{"compound": "rhombohedral Cd3Hg4STe6", "space_group": "R3m", "method": "PET-OMAD-S (machine-learned potential)", "B0 [GPa]": 42}
{"compound": "monoclinic CoNbTa2Zr2", "space_group": "C2/m", "system": "+1% uniaxial strain along [001]", "method": "r2SCAN", "cell length a [Å]": 8.944, "unit-cell edge length b [Å]": 5.563, "lattice constant c [Å]": 5.325, "volumetric mass density [g/cc]": 10.31, "mean distance to the closest neighbouring atom [Å]": 2.777, "d_min(Zr–first shell) [Å]": 3.051}
{"compound": "C18H12ClN3O3", "space_group": "P-1", "method": "rVV10", "computed band gap [eV]": 2.1}
{"compound": "LaNiNb2O7I", "space_group": "P4/mmm", "method": "PBEsol", "atomic volume [Å³ per atom]": 15}
{"compound": "tetragonal lithium metaarsenite", "space_group": "P4/nmm", "method": "DD-RSH-CAM", "lowest photon energy hν with α ≥ 10 μm⁻¹ [eV]": 1.938, "power reflection coefficient at 589 nm [%]": 29.11, "index of refraction n for 589 nm light": 3.007, "extinction coefficient at 589 nm": 0.954, "index of refraction n for 193 nm light": 1.510, "extinction coefficient at 193 nm": 1.292}
{"compound": "cubic Au6InSr2", "space_group": "Fm-3m", "system": "at 2 GPa", "method": "r2SCAN", "electronic density of states near the Fermi level (within about 0.2 eV) [states/eV per atom]": 0.226}
{"compound": "orthorhombic Be3Cd2S3Se2", "space_group": "Imm2", "method": "PET-OMAD-S (machine-learned potential)", "frequency of the lowest Γ-point optical mode (negative values denote imaginary frequencies) [cm-1]": 43.20}
{"compound": "rhombohedral Br6CaLi2Mg", "space_group": "R3", "method": "PBEsol", "B0 [GPa]": 28}
{"compound": "monoclinic Bi2ClS4Y", "space_group": "C2/m", "system": "on the lattice of Bi2InS4Cl", "method": "PBEsol", "B0 [GPa]": 64}
{"compound": "Gd2Cu2AlGa5", "space_group": "Amm2", "method": "HSE06", "remark": "doubtful", "spin polarization near the Fermi level [%]": -5.26}
{"compound": "tetragonal CuNi2Sn", "space_group": "P4/mmm", "system": "on the lattice of Pd2CuSn", "method": "OFR2", "total magnetic moment per atom [μ_B/atom]": 0.0}
{"compound": "C18H8N4Te2", "space_group": "C2/m", "method": "r2SCAN+D3(BJ)-ATM", "atomic volume [Å³ per atom]": 11}
{"compound": "orthorhombic BaClNPb", "space_group": "Pmm2", "system": "at 4.5 GPa", "method": "r2SCAN", "atomic volume [Å³ per atom]": 25}
{"compound": "orthorhombic Mg2O3Ta", "space_group": "Immm", "system": "on the lattice of Mg2VO3", "method": "HSE06", "remark": "doubtful: a missing or small moment may come from starting with too little spin, or none", "computed band gap [eV]": 0.0}
{"compound": "cubic IrNbPb", "space_group": "F-43m", "method": "LDA", "B0 [GPa]": 185}
{"compound": "trigonal Ge2NZr6", "space_group": "P-31m", "system": "+2% biaxial strain in the (11-20) plane, other dimensions held", "method": "HISS", "computed band gap [eV]": 0.0}
{"compound": "wurtzite-derived Mg2N3P", "system": "+2.4% biaxial strain in the (100) plane, other dimensions held", "method": "HSE06", "computed minimum direct energy gap [eV]": 5.676, "harmonic mean of the directional hole effective masses [m_e]": 1.131, "strain energy Es [meV per atom]": 13.67, "avg. in-plane stress (+ = tension) [GPa]": 8.388}
{"compound": "ScBi3V2O9", "space_group": "C2/m", "method": "PBEsol", "computed band gap [eV]": 0.0}
{"compound": "tetragonal Ba2O6SnTi", "space_group": "P4/mmm", "system": "+1.8% shear strain between [001] and [110]", "method": "HSE06", "remark": "doubtful", "harmonic mean of the directional hole effective masses [m_e]": 1.110}
{"compound": "NaLi2AcP2", "space_group": "P-3m1", "system": "-0.8% uniaxial strain along [0001]", "method": "PBEsol", "lowest photon energy hν with α ≥ 10 μm⁻¹ [eV]": 1.435, "power reflection coefficient at 589 nm [%]": 37.78, "index of refraction n for 589 nm light": 3.742, "extinction coefficient at 589 nm": 1.253, "index of refraction n for 193 nm light": 1.121, "extinction coefficient at 193 nm": 2.326}
{"compound": "monoclinic C4H8N12O6", "space_group": "P21/c", "method": "rVV10", "cell length a [Å]": 7.299, "unit-cell edge length b [Å]": 8.836, "lattice constant c [Å]": 10.14, "volumetric mass density [g/cc]": 1.836, "mean distance to the closest neighbouring atom [Å]": 1.178, "interaxial angle β in the conventional cell [degrees]": 117.7}
{"compound": "Ga8P7As", "space_group": "Fmm2", "method": "MGGAC", "harmonic mean of the directional hole effective masses [m_e]": 0.266}
{"compound": "hexagonal Ge2NbPd3", "space_group": "P63/mmc", "method": "r2SCAN", "volumetric mass density [g/cc]": 9.951, "mean distance to the closest neighbouring atom [Å]": 2.594, "cell length a [Å]": 4.273, "lattice constant c [Å]": 11.76, "mean radius of the first coordination shell around the palladium site [Å]": 2.815}
{"compound": "rhombohedral Ni5Sn", "space_group": "R32", "system": "no spin", "method": "PBEsol", "cell length a [Å]": 4.412, "lattice constant c [Å]": 12.55, "volumetric mass density [g/cc]": 9.703, "mean distance to the closest neighbouring atom [Å]": 2.506}